We ran DFT (r2SCAN) on C_i in Si2Zr (space group Cmcm, orthorhombic) (alternative low-energy configuration, C coordinated to 3 Si and 2 Zr, 1.83 Å from the closest Si site of the defect-free lattice) (remark: not checked against measurements) and found that its ZPE-uncorrected site energy measured from the r2SCAN-preferred carbon site (coordination of 3 Si and 2 Zr) is 0.13 eV.